First-principles data

Formula  System  Functional  Remark  Core-level Al 2p3/2 binding-energy shift (relative to the substrate's own line) [eV]
hydroxylated α-Al2O3(0001), with 15.3 bridging OH per nm²  Al atom (in AlHO; bonded to O, and to 3 O of the surface) of the adsorbed product of the step (O)2AlMe* + H2O → (O)2Al(OH)* + CH4 (earlier: AlMe3 monomer binds at O-H and loses Me as CH4, then the grafted group loses Me as CH4 to another O-H), coverage 0.73 per nm²  HSE06 ΔSCF on r²SCAN+rVV10 geometries  its lab check passed, but had no case like this; the product may have lower forms  0.32